When the surface reaction CH3OH* → CH3* + OH* on the Si termination of HfSi(210) indexed with b < c < a is calculated with harmonic transition-state theory on r2SCAN+rVV10//rev-vdW-DF2 (remark: the same calculation in rev-vdW-DF2 missed its lab check on barriers), the log10(k_f/s⁻¹) at 200 °C is 1.2, the log10(k_f/s⁻¹) at 300 °C is 3.5, the log10(k_f/s⁻¹) at 400 °C is 5.2, the log10 k_b (s⁻¹ per site, unit coverages) at 300 °C is -4.7 and the log10 of the reactive uptake coefficient per gas-surface collision at T = 300 °C is -1.9.
We ran harmonic transition-state theory on optB88-vdW//rev-vdW-DF2 on the reaction Mo((CH3)3CN)2Cl2* → Mo((CH3)3CN)2Cl* + Cl* on Mo(110) precovered with 14.3 Zn per nm² (1.75 nm² cell) (remark: the same calculation in rev-vdW-DF2 missed its lab check on clean surfaces' barriers; an adsorbed state may be short-lived; may be too fast, as any rise to the separated fragments isn't counted) and found that its log10(k_f/s⁻¹) at 200 °C is 12.3, its log10(k_f/s⁻¹) at 300 °C is 12.3 and its log10(k_f/s⁻¹) at 400 °C is 12.4.
We ran harmonic transition-state theory on r2SCAN+rVV10//rev-vdW-DF2 on CoCl2(ad) → CoCl(ad) + Cl(ad) on Al/Co-terminated CoAl(110) precovered with 17.6 × 10¹⁴ Co atoms/cm² (0.91 nm² cell) (remark: the same calculation in rev-vdW-DF2 missed its lab check on clean surfaces' barriers; the energy of spin polarization is rev-vdW-DF2's; it may split as it lands; the barrier may be too high, as the path starts above the reactants' lowest state; the slab's lower magnetic state isn't used; may be off by tenths of an eV, from the treatment of spin) and found that its log10(k_f/s⁻¹) at 200 °C is 10.3, its log10(k_f/s⁻¹) at 300 °C is 10.7 and its log10(k_f/s⁻¹) at 400 °C is 11.0.
When the surface reaction SiHN(C(CH3)(NCH3))(CH3)(ads) → SiN(C(CH3)(NCH3))(CH3)(ads) + H(ads) on CoSi2(110) (Co/Si termination) is calculated with harmonic transition-state theory on RPBE//rev-vdW-DF2, the log10(k_f/s⁻¹) at 200 °C is 3.3, the log10(k_f/s⁻¹) at 300 °C is 5.0, the log10(k_f/s⁻¹) at 400 °C is 6.2 and the log10 k_b (s⁻¹ per site, unit coverages) at 300 °C is -4.2.
When the reaction CH3C(O)2CC(O)O* → CH3C(O)O* + CC(O)O* on Rh(100) is calculated with harmonic transition-state theory on RPBE//rev-vdW-DF2, the log10(k_f/s⁻¹) at 200 °C is 7.8, the log10(k_f/s⁻¹) at 300 °C is 8.8, the log10(k_f/s⁻¹) at 400 °C is 9.6 and the log10 k_b (s⁻¹ per site, unit coverages) at 300 °C is -6.7.
We ran harmonic transition-state theory on r2SCAN+rVV10//rev-vdW-DF2 on CH3C(CH)C(CH)CH3(a) → CH3C(C)C(CH)CH3(a) + H(a) on RuAl(110)-Al/Ru (remark: the same calculation in rev-vdW-DF2 missed its lab check on barriers; the slab's lower magnetic state isn't used) and found that its log10(k_f/s⁻¹) at 200 °C is 12.6, its log10(k_f/s⁻¹) at 300 °C is 12.7, its log10(k_f/s⁻¹) at 400 °C is 12.8 and its log10 k_b (s⁻¹ per site, unit coverages) at 300 °C is 7.6.
When the surface reaction Si2H6(ads) + F(ads) → SiH3SiH2(ads) + HF(ads) on Si/Ti-terminated Ti5Si3(0001) is calculated with harmonic transition-state theory on rev-vdW-DF2 (remark: this method missed its lab check on barriers; the program warned about an electronic state; a much lower path may exist), the log10 of the forward rate constant in s⁻¹ at 200 °C, per site at unit coverages is -17.0, the log10 of the forward rate constant in s⁻¹ at 300 °C, per site at unit coverages is -11.6, the log10 of the forward rate constant in s⁻¹ at 400 °C, per site at unit coverages is -7.8 and the log10 k_b (s⁻¹ per site, unit coverages) at 300 °C is 5.9.
We ran harmonic transition-state theory on RPBE//rev-vdW-DF2 on the reaction SiH3CH3* → CH3* + SiH3* on Ru/Si-terminated CsCl-type RuSi(110) precovered with 8.2 CH3 per nm² (0.97 nm² cell) (remark: the surface itself rearranges; the layer rearranges into a higher form than its reference, and a lower one may exist; the saddle has no imaginary mode on a rigid slab; the saddle is mainly another motion than the bond's breaking; the reactant is unbound in this method, so this means little) and found that its log10(k_f/s⁻¹) at 200 °C is -14.9, its log10(k_f/s⁻¹) at 300 °C is -10.2 and its log10(k_f/s⁻¹) at 400 °C is -6.9.
When I elimination, SiIN(C(CH3)(NCH3))(CH3)* → SiN(C(CH3)(NCH3))(CH3)* + I*, on Ni/Si-terminated NiSi(010) (b < a < c axis convention) is calculated with harmonic transition-state theory on rev-vdW-DF2 (remark: this method missed its lab check on barriers), the log10(k_f/s⁻¹) at 200 °C is 11.7, the log10(k_f/s⁻¹) at 300 °C is 11.7, the log10(k_f/s⁻¹) at 400 °C is 11.8 and the log10 k_b (s⁻¹ per site, unit coverages) at 300 °C is 8.9.
We ran harmonic transition-state theory on optB88-vdW//rev-vdW-DF2 on CH3NH2* dissociation to CH3NH* + H* at the (111) surface of platinum (remark: the same calculation in rev-vdW-DF2 missed its lab check on barriers) and found that its log10(k_f/s⁻¹) at 200 °C is 1.1, its log10(k_f/s⁻¹) at 300 °C is 3.2, its log10(k_f/s⁻¹) at 400 °C is 4.7, its log10 k_b (s⁻¹ per site, unit coverages) at 300 °C is 7.8 and its log10 of the reactive uptake coefficient per gas-surface collision at T = 300 °C is -1.7.
We ran harmonic transition-state theory on rev-vdW-DF2 on the reaction Ni(CH2CHCH2)(Cp)* → Ni(cyclo[CCHCHCHCH])(CH2CHCH2)* + H* on Si-terminated NiSi2(111) precovered with 5.2 H per nm² (1.15 nm² cell) (remark: this method missed its lab check on clean surfaces' barriers; DFT didn't follow the whole path; may be too fast, as any rise to the separated fragments isn't counted) and found that its log10(k_f/s⁻¹) at 200 °C is 5.9, its log10(k_f/s⁻¹) at 300 °C is 7.3, its log10(k_f/s⁻¹) at 400 °C is 8.3 and its log₁₀ of the reaction probability per gas-surface collision at 300 °C, without blocking by the layer is 0.0.
When CH3CH(CH3)OH* → CH3CH(CH3)O* + H* on Cp-precovered Ir(111) (1.9 Cp/nm²) (1.61 nm² cell) is calculated with harmonic transition-state theory on RPBE//rev-vdW-DF2 (remark: the layer has a lower arrangement that the search missed; may be too fast, as any rise to the separated fragments isn't counted; the reactant is unbound in this method, so this means little), the log10(k_f/s⁻¹) at 200 °C is 7.1, the log10(k_f/s⁻¹) at 300 °C is 8.0 and the log10(k_f/s⁻¹) at 400 °C is 8.6.